First-principles data

## BaMoF6 (space group R-3)
BEEF-vdW results
total magnetic moment per atom: 0.25 μ_B/atom

## HfTaMn2(110) slab (space group P4/mmm), 4.3 Å thick
HSE results
total magnetic moment per atom: 1.06 μ_B/atom